elementary step SiCl₃I* + * → SiCl₃* + I* on Mo₅Si₃(110) with Si termination by harmonic transition-state theory on RPBE//rev-vdW-DF2 (remark: the reactant is unbound in this method, so this means little) -> log10 of the forward rate constant in s⁻¹ at 200 °C 11.3, log10 of the forward rate constant in s⁻¹ at 300 °C 11.5, log10 of the forward rate constant in s⁻¹ at 400 °C 11.7